DFT results

## Ba3Fe4Pd2As6 (No. 139)
DFT-r2SCAN results
largest atomic moment: 2.93 μB
magnetisation: 0.00 T
size of the spin polarisation at Fermi level: 0.00 %
lead of parallel spins over the best other order: -265 meV per magnetic atom